Relaxed structures from a DFT study of GeH4 adsorbed on bare β-Si3N4(0001)

They can include metastable forms and reference structures, such as a clean host or a free molecule. Learned potentials proposed many of the starting structures, and made any amorphous part.

A slab (GeH22N60Si45), relaxed in r2SCAN+rVV10 with the first 60 atoms held:
128
Lattice="13.1581 0 0 -6.5791 11.3953 0 0 0 24" pbc="T T F"
H 10.907 0.976 5
H 6.859 1.361 5
H 1.971 1.461 5
H 4.328 4.775 5
H 0.28 5.159 5
H 8.55 5.26 5
H -2.251 8.573 5
H 6.859 8.957 5
H 1.971 9.058 5
H 4.546 1.866 5.36
H -0.657 2.727 5.36
H 9.268 3.005 5.359
H -2.033 5.664 5.36
H 5.922 6.525 5.36
H 2.689 6.803 5.359
H 4.546 9.463 5.36
H -0.657 10.323 5.36
H -3.89 10.602 5.359
N 8.772 0 6.197
Si 10.487 0.212 6.197
Si 7.731 1.379 6.197
Si 1.52 2.207 6.197
N -0.203 2.392 6.197
N 4.609 2.426 6.197
N 8.752 2.779 6.197
N 2.193 3.798 6.197
Si 3.908 4.011 6.197
Si 1.152 5.177 6.197
Si 8.099 6.006 6.197
N -1.97 6.225 6.197
N 6.376 6.191 6.197
N 2.173 6.577 6.197
N -4.386 7.597 6.197
Si -2.672 7.809 6.197
Si 7.731 8.975 6.197
Si 1.52 9.804 6.197
N -0.203 9.989 6.197
N 4.609 10.023 6.197
N -4.406 10.375 6.197
N 4.386 0 7.649
N 10.985 1.02 7.649
N 1.97 1.372 7.649
N 6.782 1.406 7.649
Si 5.059 1.591 7.649
Si -1.152 2.42 7.649
Si 9.251 3.586 7.649
N -2.193 3.799 7.649
N 4.406 4.818 7.649
N 0.203 5.205 7.649
N 8.549 5.171 7.649
Si -1.52 5.389 7.649
Si 5.427 6.218 7.649
Si 2.672 7.384 7.649
N 4.386 7.597 7.649
N -2.173 8.617 7.649
N 1.97 8.969 7.649
N 6.782 9.003 7.649
Si 5.059 9.188 7.649
Si -1.152 10.017 7.649
Si -3.908 11.183 7.649
N 8.771 0.001 9.116
Si 10.502 0.188 9.073
Si 7.746 1.406 9.073
Si 1.487 2.202 9.091
N -0.234 2.358 9.114
N 4.657 2.415 9.116
N 8.735 2.823 9.114
N 2.197 3.795 9.116
Si 3.922 3.981 9.072
Si 1.17 5.198 9.071
Si 8.065 6.004 9.073
N -1.926 6.215 9.114
N 6.344 6.157 9.116
N 2.159 6.62 9.113
N -4.385 7.595 9.119
Si -2.654 7.779 9.072
Si 7.749 8.999 9.067
Si 1.489 9.806 9.072
N -0.234 9.951 9.116
N 4.656 10.015 9.116
N -4.417 10.412 9.112
N 10.894 1.038 10.541
N 6.817 1.326 10.55
N 4.323 4.826 10.545
N 0.237 5.124 10.538
N 8.599 5.235 10.545
N -2.257 8.62 10.549
N 6.818 8.917 10.54
N 2.027 9.043 10.546
N 2.013 1.429 10.556
Si 5.081 1.578 10.639
Si -1.16 2.412 10.645
Si 9.255 3.61 10.634
N -2.193 3.798 10.587
Si -1.491 5.37 10.633
Si 5.4 6.203 10.637
Si 2.667 7.41 10.637
N 4.385 7.599 10.596
Si 5.084 9.176 10.637
Si -1.173 9.998 10.638
Si -3.907 11.211 10.625
N -2.191 11.39 10.595
Si 7.963 1.468 11.79
Si 3.852 3.77 11.787
Si 1.382 5.255 11.78
Si 7.908 6.144 11.794
Si -2.7 7.555 11.791
Si -5.19 9.037 11.772
Si 1.333 9.957 11.791
Si 3.88 11.375 11.787
Si 1.358 2.27 11.904
N -0.248 2.34 12.039
N 4.637 2.396 12.042
N 8.762 2.83 12.043
N -1.926 6.181 12.045
N 6.329 6.181 12.043
N 2.167 6.627 12.035
N -0.247 9.971 12.044
N 4.668 10.004 12.044
N -4.387 10.397 12.033
N 2.186 3.802 12.247
N 8.779 0 12.259
N 8.778 7.58 12.261
H 2.107 1.403 13.122
H -6.338 11.34 14.006
Ge 1.466 0.713 14.426
H -3.925 11.31 14.914
H 1.166 1.938 15.276

A slab (GeH22N60Si45), relaxed in r2SCAN+rVV10 with the first 60 atoms held:
128
Lattice="13.1581 0 0 -6.5791 11.3953 0 0 0 24" pbc="T T F"
H 10.907 0.976 5
H 6.859 1.361 5
H 1.971 1.461 5
H 4.328 4.775 5
H 0.28 5.159 5
H 8.55 5.26 5
H -2.251 8.573 5
H 6.859 8.957 5
H 1.971 9.058 5
H 4.546 1.866 5.36
H -0.657 2.727 5.36
H 9.268 3.005 5.359
H -2.033 5.664 5.36
H 5.922 6.525 5.36
H 2.689 6.803 5.359
H 4.546 9.463 5.36
H -0.657 10.323 5.36
H -3.89 10.602 5.359
N 8.772 0 6.197
Si 10.487 0.212 6.197
Si 7.731 1.379 6.197
Si 1.52 2.207 6.197
N -0.203 2.392 6.197
N 4.609 2.426 6.197
N 8.752 2.779 6.197
N 2.193 3.798 6.197
Si 3.908 4.011 6.197
Si 1.152 5.177 6.197
Si 8.099 6.006 6.197
N -1.97 6.225 6.197
N 6.376 6.191 6.197
N 2.173 6.577 6.197
N -4.386 7.597 6.197
Si -2.672 7.809 6.197
Si 7.731 8.975 6.197
Si 1.52 9.804 6.197
N -0.203 9.989 6.197
N 4.609 10.023 6.197
N -4.406 10.375 6.197
N 4.386 0 7.649
N 10.985 1.02 7.649
N 1.97 1.372 7.649
N 6.782 1.406 7.649
Si 5.059 1.591 7.649
Si -1.152 2.42 7.649
Si 9.251 3.586 7.649
N -2.193 3.799 7.649
N 4.406 4.818 7.649
N 0.203 5.205 7.649
N 8.549 5.171 7.649
Si -1.52 5.389 7.649
Si 5.427 6.218 7.649
Si 2.672 7.384 7.649
N 4.386 7.597 7.649
N -2.173 8.617 7.649
N 1.97 8.969 7.649
N 6.782 9.003 7.649
Si 5.059 9.188 7.649
Si -1.152 10.017 7.649
Si -3.908 11.183 7.649
Si 10.491 0.186 9.067
Si 7.727 1.391 9.107
Si 1.491 2.208 9.073
N -0.234 2.361 9.114
N 4.644 2.418 9.108
N 8.746 2.8 9.108
N 2.19 3.8 9.12
Si 3.922 3.987 9.073
Si 1.17 5.207 9.072
Si 8.063 6.002 9.092
N -1.927 6.212 9.115
N 6.345 6.155 9.113
N 2.158 6.622 9.114
N -4.382 7.591 9.121
Si -2.657 7.784 9.073
Si 7.749 8.997 9.071
Si 1.486 9.802 9.072
N -0.235 9.96 9.113
N 4.653 10.02 9.11
N -4.421 10.417 9.112
N 2.185 11.391 9.117
N 10.883 1.045 10.536
N 2.005 1.439 10.549
Si 9.272 3.613 10.549
N 4.311 4.842 10.539
N 0.236 5.134 10.546
N -2.247 8.622 10.547
N 6.816 8.917 10.536
N 2.022 9.036 10.542
N 4.382 0.003 10.587
N 6.816 1.393 10.575
Si 5.074 1.586 10.631
Si -1.166 2.392 10.631
N -2.185 3.797 10.614
N 8.59 5.211 10.556
Si -1.491 5.388 10.634
Si 5.415 6.213 10.642
Si 2.677 7.417 10.634
N 4.388 7.602 10.586
Si 5.088 9.177 10.631
Si -1.173 10.009 10.637
Si -3.913 11.207 10.637
Si 1.326 2.366 11.794
Si 3.854 3.793 11.785
Si 1.375 5.282 11.793
Si -2.725 7.573 11.788
Si -5.2 9.046 11.779
Si 1.35 9.969 11.789
Si 3.846 11.352 11.756
Si 7.937 6.062 11.914
N -0.257 2.379 12.049
N 4.582 2.393 12.025
N 8.741 2.806 12.004
N 6.333 6.142 12.031
N -1.945 6.192 12.042
N 2.185 6.636 12.043
N -0.233 9.993 12.03
N 4.664 10.005 12.028
N -4.404 10.412 12.034
Si 7.691 1.422 12.064
N 8.783 0.006 12.235
N 8.768 7.592 12.248
N 2.175 3.813 12.263
H 8.548 5.213 13.229
H 6.848 1.471 13.26
Ge 9.166 3.704 13.519
H 10.631 3.999 13.732
H 8.313 3.24 14.684
